MnCr2O8 in P-3, No. 147, free-standing 2D crystal, 2 layers / rVV10 (remark: doubtful) / hole mass (harmonic mean over directions) 8.203 m_e
LaYbSe2S in Cmc21 / SOGGA / hole mass (harmonic mean over directions) 0.499 m_e / shear modulus (Hill average) 28.24 GPa / Young's modulus (Hill average) 74.84 GPa / highest zone-centre vibration of the computed cell 267.8 cm⁻¹ / energy of mixing from LaYbS3 and LaYbSe3 in the Cmcm structure 24.18 meV/atom / Poisson's ratio (Hill average) 0.325
Sr3ZnTaNbO9 in P3m1 / mBJ (remark: doubtful) / hole mass (harmonic mean over directions) 0.970 m_e
BeZnSiGeAs4 in I-4, No. 82 / DFT-PBEsol / hole mass (harmonic mean over directions) 0.157 m_e / shear modulus (Hill average) 47.79 GPa / Young's modulus (Hill average) 118.3 GPa / elastic constant C11 119.9 GPa / elastic constant C12 52.73 GPa / elastic constant C13 52.39 GPa
HfZrS3Se in C2/m, No. 12, free-standing 2D crystal, 5 layers / DFT (LDA) / hole mass (harmonic mean over directions) 0.201 m_e
Ba2SrLu4O9 in R32, No. 155 / DFT-r2SCAN / hole mass (harmonic mean over directions) 1.044 m_e / energy of mixing from Ba3Lu4O9 and Sr3Lu4O9 in the R32 structure 14.18 meV/atom
wolframite-type gallium orthoniobate / DFT-PBEsol (remark: doubtful) / hole mass (harmonic mean over directions) 2.082 m_e
GaAl2P2Sb in Cm, No. 8 / DFT-r2SCAN (remark: doubtful) / hole mass (harmonic mean over directions) 0.392 m_e
Mg2Ga4SnGeN8 in Amm2, No. 38 / PBEsol+D3 (remark: doubtful) / hole mass (harmonic mean over directions) 1.230 m_e
RbAg2Cl3 in Immm / DFT-PBEsol / hole mass (harmonic mean over directions) 0.955 m_e / shear modulus (Hill average) 7.73 GPa / Young's modulus (Hill average) 21.22 GPa / Poisson's ratio (Hill average) 0.373 / longitudinal speed of sound in a polycrystal 2.953 km/s
Mg3HfTi2N6 in C2/m / HSE12 / hole mass (harmonic mean over directions) 0.423 m_e
LaCrF6 in Fm-3m, No. 225 / DFT-PBEsol (remark: doubtful) / hole mass (harmonic mean over directions) 8.081 m_e
PoGa2Se4 in I4/m / OFR2 / hole mass (harmonic mean over directions) 0.855 m_e
NaLi2Sc6Nb3N12 in Fmm2, No. 42 / r²SCAN+D3(BJ) / hole mass (harmonic mean over directions) 1.196 m_e / highest zone-centre vibration of the computed cell 783.9 cm⁻¹ / energy of mixing from LiSc2NbN4 and NaSc2NbN4 in the Fmm2 structure -0.252 meV/atom
Mg4SeO3 in Pm-3m, No. 221 / DFT-PBEsol / hole mass (harmonic mean over directions) 0.618 m_e / shear modulus (Hill average) 78.53 GPa / Young's modulus (Hill average) 190.2 GPa / highest zone-centre vibration of the computed cell 559.4 cm⁻¹ / median energy of the optical transitions 7.866 eV / Poisson's ratio (Hill average) 0.211
CsInBr2 in C2/c, No. 15 / DFT-PBEsol / hole mass (harmonic mean over directions) 0.681 m_e